Calculated properties

HISS predicts that RaS₂ (space group C2/c) (+0.8% isotropic strain within the (001) plane) has a calculated VBM–CBM gap of 3.46 eV.